{"compound": "Ru5Rh7", "space_group": "P2/m, #10", "system": "Rh-site Pd (next to 5 Rh and 7 Ru), site fraction 1/14", "method": "HSE06", "substitution energy [eV]": 0.44}
{"compound": "Cu2ZnI4", "space_group": "I-42m", "system": "Cd substituting for Cu, 1 in 10", "method": "LDA+U", "remark": "doubtful: the moment doesn't fit the electron count, so bands are partly filled on this k-mesh", "net spin moment of the cell [μB]": 0.747, "largest spin moment on one atom [μB]": 0.199}
{"compound": "ordered In0.5Ga0.5AlS3", "space_group": "R3, #146", "method": "r2SCAN", "volume [Å³/atom]": 18.6}
{"compound": "NbMoAs2", "space_group": "Pc, #7", "method": "r2SCAN", "mean distance from Mo to its 6 nearest neighbours [Å]": 2.587}
{"compound": "VMo2TaS8", "space_group": "Pmm2", "system": "Bi substituting for Mo (site 2 of 2), 1 in 4", "method": "r2SCAN", "remark": "doubtful: the cells may be in different spin or electronic states, so their differences needn't come from the stated change", "density of states within about 0.4 eV of the Fermi level [states/eV per atom]": 0.382}
{"compound": "CaTi2O4", "space_group": "Cmcm", "system": "Ni substituting for Ti, 1 in 12", "method": "r²SCAN+rVV10", "remark": "doubtful: it includes the strain energy of another functional's geometry", "substitution energy [eV]": 3.38}
{"compound": "ordered ZrRhIn0.25Ga0.75", "space_group": "Imm2, #44", "method": "PET-MAD-S 1.6 (machine-learned potential)", "formation energy [eV/atom]": -0.75}
{"compound": "ordered In0.375Al0.625P0.75Sb0.25", "space_group": "Cm, #8", "system": "neutral vacancy on the Al sublattice (site 5 of 5), 48-site supercell, all Δμ = 0 relative to the elemental phases", "method": "WC", "remark": "doubtful: it includes the strain energy of another functional's geometry", "formation energy [eV]": 4.32}